rev-vdW-DF2//r2SCAN+rVV10 run on stepped 4H-SiC(000-1) surface with bilayer steps, H-terminated except at the reaction site, reaction CH3Cl(g) → CH3* + Cl* (dissociative adsorption; CH3 goes to the C atom and Cl to the Si atom) at an atom of a step's edge and a top atom bonded to it (bare Si and bare C), 2.62 nm² surface cell (remark: not checked against measurements) finished: adsorption energy before reaction (negative if bound) = -0.54 eV, energy change on going from the separated reactants to the product = -3.88 eV
r2SCAN+rVV10//rev-vdW-DF2 run on dissociation of adsorbed PH3 into adsorbed PH2 and H on the Al/Rh-terminated RhAl(110) surface (remark: not checked against measurements) finished: ΔE_rxn (species adsorbed separately) = -0.71 eV
r2SCAN+rVV10//rev-vdW-DF2 run on the reaction SiFI2* → SiI2* + F* on Si/Ti-terminated C54-TiSi2(131) (axes a < b < c) (remark: not checked against measurements) finished: ΔE_rxn (species adsorbed separately) = -0.05 eV
HSE06-D3(BJ)//r2SCAN+rVV10 run on OH-covered Cu2O(100) (5.6 bridging OH per nm²), a model for native Cu oxide, H2O adsorbed on a full inhibitor layer of butanethiol (bound by BuSH + OH* → C4H9S* + H2O; 5.6 per nm²), 1.43 nm² supercell (remark: r2SCAN+rVV10 missed its lab check on layers' densities and losses) finished: molecular adsorption energy (negative if bound) = -0.13 eV
r2SCAN+rVV10 run on wurtzite ZnO with Na on 8.33% of the cation sites and Ga on 8.33% of the cation sites, stress-free, one quasi-random Zn40Na4Ga4O48 cell (remark: this method missed its lab check) finished: ε∞ (E ⊥ c) = 4.23, extraordinary component of the high-frequency dielectric tensor, E ∥ c = 4.27
r2SCAN+rVV10//rev-vdW-DF2 run on surface decomposition of CH2CNH* to CH2CN* + H* on the Si termination of NiSi2(111) (remark: not checked against measurements) finished: ΔE_rxn (species adsorbed separately) = 0.38 eV
B2GP-PLYP-D3(BJ)//ωB97X-D3(BJ) run on gaseous IrOBr3⁻, doublet, anion of: tribromooxoiridium (remark: spin-contaminated) finished: ΔE_elec (quartet − doublet) = 0.41 eV
optB88-vdW//r2SCAN+rVV10 run on amorphous Al2O3 with 7.2×10¹⁴ OH/cm², full inhibitor layer of octylphosphonic acid (bound by OctPO3H2 → OctPO3H2*), 1.11 nm² surface unit cell, packing density 4.5 molecules/nm² (remark: r2SCAN+rVV10 missed its lab check on layers' densities and losses; one patch of a glass that a learned potential made; some protons have moved; the slab has a lower form) finished: average reaction energy per molecule = -2.50 eV, adsorption reaction energy of the weakest-bound molecule in the layer (negative = exothermic) = -2.42 eV
rev-vdW-DF2 run on Si substituting for Ga in free-standing monolayer GaSe (remark: such values missed their lab check) finished: (+1/−1) thermodynamic transition level above the valence band edge = 1.68 eV, (+1/−1) thermodynamic transition level below the conduction band edge = 0.19 eV, position of the +1/-1 defect transition level relative to E_vac = -4.34 eV
DFT (r2SCAN) run on Ge in Fd-3m, no. 227, coherent twin boundary on (111), spacing between periodic images d = 36 Å (remark: not checked against measurements) finished: calculated bandgap of the fault-free crystal = 0.355 eV
ωB97M-V with measured sublimation enthalpies run on the reaction 1/2 [RhCl(CO)2]2(g) + 1/2 H2O(g) → Rh(s) + 1/2 CO2(g) + 3/2 CO(g) + HCl(g) (remark: this method missed its lab check) finished: reaction enthalpy ΔH at T = 298 K = 0.32 eV
transition-state theory on r2SCAN+rVV10 run on Si(100)(2×1)-Cl, one Cl atop each dimer atom, etch step (*Ge)(*Si)(*SiCl)SiCl + HCl(g) → (*Ge)(*Si)SiCl2 + *SiHCl (HCl breaking the Si-Si dimer bond; Ge in place of one of the site's Si neighbours), 1.18 nm² surface cell (remark: this method missed its lab check on barriers; a lower path may exist) finished: log10 of the gas-surface reaction rate per open site in s⁻¹ at 1 Torr and 25 °C, gas phase as the initial state = -22.9, log10 of the gas-surface reaction rate per open site in s⁻¹ at 1 Torr and 250 °C, gas phase as the initial state = -12.0, log10 of the gas-surface reaction rate per open site in s⁻¹ at 1 Torr and 600 °C, gas phase as the initial state = -6.1, log10 of the unimolecular rate constant in s⁻¹ at 25 °C, adsorbed state to transition state = -16.8
RPBE run on MnP-type NiSi, Si monovacancy (remark: not checked against measurements) finished: relaxation volume = -4.2 Å3, biaxial strain coefficient of the formation energy, (001) plane, tensile strain positive = 138 meV/%, strain derivative of the defect formation energy under uniaxial tension along [100] = -16 meV/%
r2SCAN + one-dimensional multiphonon theory with HSE06 coupling run on monoclinic HfO2 in P21/c, Zr on Hf's site next to interstitial H, net spin 0 μB at charge +1 and 1 μB at charge 0 (remark: one charge is never the lowest (negative U); from an extrapolated curve; near or past the s-wave limit, so it only shows fast capture; such values missed their lab check badly, and real capture can be far faster) finished: direct multiphonon electron capture cross-section at 300 K, charge state +1 = 1.4e-13 cm²
DFT (r2SCAN) run on Ga1 N1 in P6_3mc, no. 186, ordered alloy with Fe on 1 of 8 Ga sites, wurtzite phase, neutral Ga7FeN8 cell with P3m1 symmetry, under uniaxial tensile stress in the [0001] direction finished: total magnetic moment of the 16-atom cell at a tensile strain of 0% = 5 Bohr magnetons, total magnetic moment of the 16-atom cell at a tensile strain of 1% = 5 Bohr magnetons, total magnetic moment of the 16-atom cell at a tensile strain of 2.5% = 5 Bohr magnetons, total magnetic moment of the 16-atom cell at a tensile strain of 5% = 5 Bohr magnetons, total magnetic moment of the 16-atom cell at a tensile strain of 7.5% = 5 Bohr magnetons, total magnetic moment of the 16-atom cell at a tensile strain of 10% = 5 Bohr magnetons
r2SCAN-D4//ωB97X-D3(BJ) run on gas-phase dissociative electron attachment e⁻ + HfCp2Br → HfCp2⁻ + Br (remark: not checked against measurements) finished: thermochemical threshold at 0 K = 4.42 eV
LAK on r2SCAN geometries run on amorphous Ga2O3, O atom (bonded to 3 Ga at 1.85 to 2.01 Å) (the higher in coupling of 2 such), defect-free, quenched sample 4 (remark: such values missed their lab check; a learned potential made the glass) finished: ¹⁷O quadrupolar coupling constant C_Q = 4.17 MHz
hybrid DFT (HSE06) run on O vacancy with added 2 F near the interface of Al2O3 on GaN(0001), 0.8 Å deep in a-Al2O3 on Ga-face GaN (0001), interface 1 (remark: one site in one model; not checked against measurements) finished: total binding energy with respect to 2 isolated F atoms (positive = stable), with the charge state held at 0 = 10.33 eV, binding energy (positive if bound) relative to 2 free F atoms (Fermi level at the CBM of GaN) = 10.33 eV
RPBE//r2SCAN+rVV10 run on hydroxylated (0001) surface of α-quartz SiO2 with 9.7 geminal silanol groups nm⁻², etch step (*O)2Si(OH)2 + HF(g) + HF(g) → (*O)SiF(OH)2 + *OH + HF(g) (HF breaking the Si-O back bond, with a second HF as the proton's relay), 1.44 nm² surface cell (remark: r2SCAN+rVV10 missed its lab check on barriers; a higher saddle may lie on the way; a lower path may exist; the saddle covers only a later part of the step) finished: forward activation barrier starting from the adsorbed reactant = 1.80 eV, saddle-point energy relative to the separated reactants = 1.20 eV
rev-vdW-DF2//r2SCAN+rVV10 run on bulk ZnF2 in P42/mnm, etch reaction ZnF2(s) + HI(g) → ZnFI(g) + HF(g) (remark: only r2SCAN+rVV10 has a lab check's verdict) finished: overall reaction energy, normalised to the number of atoms removed = 1.30 eV
ωB97M(2)//PBE0-D3(BJ) run on gas-phase reaction InMe2(nBu) → InHMe2 + C4H8, C4H8: 1-butene (remark: not checked against measurements) finished: molar enthalpy of reaction, Δ_rH_m, at 298 K = 96.0 kJ/mol
r2SCAN on r2SCAN+rVV10 geometries run on bare CoSi2(111), ending in a Si-Co-Si trilayer, surface Si atom (bonded to 3 Co and 3 Si, and to F of the adsorbate; 0.1 Å above the adsorbate-free surface's top heavy atom) beside reacted hexafluorobutadiene (split into C4F5 (on Co and Si) and F (on Si)), coverage 0.91 per nm² (remark: other products may be lower) finished: Bader effective charge of silicon in the ground state = 1.24 e, Bader charge of Si with the core hole (hole charge included) = 0.47 e
r2SCAN + Boltzmann transport run on 6R-CaSi2 (remark: this method missed its lab check) finished: ρa(373 K), phonon-limited = 35.4 μΩ cm, electrical resistivity due to phonon scattering at 373 K, current along c = 37.7 μΩ cm, direction-averaged phonon-limited resistivity at 373 K = 36.2 μΩ cm
rev-vdW-DF2 run on surface decomposition of C2H5* to CH3CH* + H* on the Al termination of RuAl(100) finished: carbon-hydrogen distance in the activated complex (bond being broken) = 1.53 angstrom, magnitude of the imaginary frequency at the transition state in the rigid-slab approximation = 1272 cm-1, net adsorbate charge at the transition state from Bader analysis = -1.24 e, zero-point vibrational energy correction to the forward reaction barrier = -0.19 eV
transition-state theory on HSE06-D3(BJ)//r2SCAN+rVV10 with a ωB97M-V cluster correction run on H-covered Si(110), reaction H* + H* → H2(g) (recombinative desorption) at two bonded surface atoms (Ge-H and Ge-H), 1.25 nm² cell (remark: r2SCAN+rVV10 missed its lab check on barriers; a higher saddle may lie on the way; other bonds change too; the surface rearranged as it relaxed) finished: base-10 logarithm of the barrier-crossing rate constant in s⁻¹ at 400 °C = -5.8, base-10 logarithm of the barrier-crossing rate constant in s⁻¹ at 600 °C = -1.3, base-10 logarithm of the barrier-crossing rate constant in s⁻¹ at 800 °C = 1.5, base-10 logarithm of the barrier-crossing rate constant in s⁻¹ at 1000 °C = 3.5
RPBE run on a single Ta adatom at an A step (with a square microfacet) of Ru(0001) (remark: the same calculation in r2SCAN+rVV10 missed its lab check on barriers) finished: upper-terrace surface diffusion activation energy, hop mechanism = 0.468 eV, barrier to adatom hopping along the ascending step edge, on the lower terrace side = 0.898 eV, step-descent barrier by hopping, from the upper step edge = 1.096 eV, EES (hopping), descent saddle relative to terrace saddle = 0.934 eV, push-out barrier for step descent, from the upper edge = 0.304 eV, Ehrlich–Schwoebel barrier for exchange (step-descent saddle energy minus terrace saddle energy) = 0.142 eV
HSE06-D3(BJ)//r2SCAN+rVV10 run on amorphous Ta2O5 with 4.7 OH per nm², reaction [C4H9S]* + Ru(tmm)(CO)3 → [C4H9S]Ru(tmm)(CO)2* + CO (Ru(tmm)(CO)3 = tricarbonyl(trimethylenemethane)ruthenium) at a full inhibitor layer of butanethiol (bound by BuSH + OH* → C4H9S* + H2O; 3.1 per nm²), 1.27 nm² cell (remark: not checked against measurements; an unconfirmed saddle; one patch of a glass that a learned potential made; the slab has a lower form) finished: ΔE‡ relative to the separated reactants = 1.26 eV, ETS − EIS, with the adsorbed state as initial state (IS) = 1.94 eV
rev-vdW-DF2 run on CH2OH adsorbate on Ni-terminated δ-Ni2Si(100) (lattice axes b < a < c) (remark: this method missed its lab check) finished: formation energy relative to CH4(g), H2O(g) and H2(g) = 1.06 eV
ωB97M-V//ωB97X-D3(BJ) run on gas-phase dissociation Ru(EtCp)Me(CO)2 → Ru(EtCp)Me(CO) + CO (remark: not checked against measurements) finished: bond dissociation energy (BDE) at 0 K = 1.93 eV
r2SCAN+rVV10 on rescaled rev-vdW-DF2 geometries run on one chlorine atom incorporated on the zirconium sublattice of ZrSi2 at 4.3 Å below the silicon-terminated (021) face, axes c < a < b, Cl relaxes off the site (remark: the same calculation in rev-vdW-DF2 missed its lab check on pure metals) finished: reaction energy for substituting Cl for Zr, consuming HCl(g) and yielding ½ H2(g) and Zr(s) = 6.51 eV, segregation energy E_seg with respect to the same type of site at a depth of 4.6 Å (negative if this site is favoured) = 0.75 eV
r2SCAN-D4/SMD//B3LYP-D4 with no outer waters run on aqueous conversion of [Ti(NH3)(H2O)5]³⁺ (octahedral, doublet) to [Ti(NH3)(H2O)6]³⁺ (pentagonal bipyramidal, doublet), any H2O consumed or released counted as liquid water (remark: not checked against measurements) finished: Gibbs energy change under standard-state conditions at 25 °C = 21.1 kJ/mol
r2SCAN+rVV10 with spin–orbit coupling run on adatom of H on free-standing monolayer MoS2 (2H) under 2% biaxial compression (remark: such values missed their lab check) finished: (+1/0) thermodynamic transition level above the valence band edge = 0.92 eV, (+1/0) thermodynamic transition level below the conduction band edge = 1.00 eV, position of the +1/0 defect transition level relative to E_vac = -5.11 eV, (0/−1) thermodynamic transition level above the valence band edge = 1.74 eV, (0/−1) thermodynamic transition level below the conduction band edge = 0.18 eV, position of the 0/-1 defect transition level relative to E_vac = -4.29 eV